Calculated properties

According to a fit to the RPA's screening (on r²SCAN's bands), wurtzite cadmium selenide has an inverse screening radius of 1.17 Å⁻¹. At the DFT-r2SCAN level, Ga$_{2}$GeTe (I-42d, no. 122) shows an incompressibility of 53 GPa. At the DFT-r2SCAN level, the (11-20) surface of Zr5CSb3 (P63/mcm) shows an electron work function of 4.2 eV. According to r²SCAN+U, silver vanadium oxide (Ag$_{11}$V$_{6}$O$_{26}$) (P-1, no. 2) has a shear modulus G of 23 GPa and a Young's modulus of elasticity of 61 GPa. According to DFT-PBEsol, thorium aluminum carbide (Th$_{2}$Al$_{2}$C$_{3}$) (Pnnm, no. 58) has a net spin moment of 0.0 μB/atom. At the DFT-r2SCAN level, sodium indium sulfide (NaInS$_{2}$) (R-3m, no. 166) shows a density ρ of 3.99 g cm⁻³, an energy relative to competing phases of -72 meV/atom and a cohesive energy of the solid of 3.45 eV per atom. At the DFT-PBEsol level, the (001) surface of RbNi4As3 (P4/mmm) (no spin) shows a surface energy γ of 0.3 J m⁻². According to DFT-r2SCAN, Nb$_{4}$GaGeC$_{2}$ (P-6m2, no. 187) has a clean-limit λ$_{L}$ (r2SCAN, SOC-corrected where applicable) of 56 nm, an intrinsic coherence length ξ$_{0}$ (r²SCAN, SOC-corrected where applicable) of 1013 nm, an electron–phonon coupling constant times mean square phonon energy (r2SCAN, including any spin–orbit correction) of 509 meV², an Allen-Dynes logarithmic average frequency ω$_{ln}$ (r2SCAN, any SOC correction included) of 23.5 meV and a thermodynamic critical field H$_{c}$ at 0 K of 4 mT. At the DFT-r2SCAN level, MgGaAl (I41/amd) shows a formation energy from the elements of 0.0 eV per atom. According to DFT-r2SCAN, Pd$_{8}$GeTe$_{2}$ (R3c, no. 161) has a cell volume per atom of 16 Å3/atom. At the DFT-HSE06 level, barium cadmium oxide (BaCdO$_{2}$) (Pnma, no. 62) shows a computed direct gap E$_{g}$^dir of 2.37 eV. At the DFT-r2SCAN level, gold(III) oxide (Fdd2, no. 43) shows a net spin moment of 0.0 μB/atom. According to r²SCAN+rVV10, sodium zinc aluminum sulfide (NaZn$_{2}$AlS$_{4}$) (Pmn2$_{1}$, no. 31) (temperature: 300) has a c-axis κ$_{lat}$ at 300 K from first-principles Boltzmann transport (r²SCAN) of 4.36 W/(m·K). At the DFT-HSE06 level, Bi$_{2}$Si$_{2}$O$_{7}$ (C2/m, no. 12) shows a net spin moment of 0.0 μB/atom. According to DFT-r2SCAN, Pd5Au2 (C2/c) has a maximum local magnetic moment of 0.28 μ_B, a volume magnetization μ$_{0M}$ of 0.14 T, a magnitude of the spin polarisation of the Fermi-level density of states of 68 % and a lowest energy among non-FM spin configurations, referenced to FM of 7 meV per magnetic atom. Experimentally, Ca(N3)2 (Fddd) has a density of 2.2 g/cm³. At the DFT-r2SCAN level, Ca(N3)2 (Fddd) shows a density ρ of 2.24 g cm⁻³, an energy relative to competing phases of 86 meV/atom and a cohesive energy of the solid of 4.60 eV per atom.